DFT results

When substitutional Br on the O site in hafnium zirconium oxide (HfZrO4) in P2_1 (ordered alloy, 2a site coordinated by 2 Zr, 1 Hf and 1 O at an average distance of 2.21 Å) is calculated with HSE, the distance from the Br atom to its nearest neighbour, Zr (charge +1) is 2.45 Å, the displacement of the Br atom from the lattice site (charge +1) is 0.35 Å, the distance from the Br atom to its nearest neighbour, Zr (charge 0) is 2.44 Å and the displacement of the Br atom from the lattice site (charge 0) is 0.31 Å.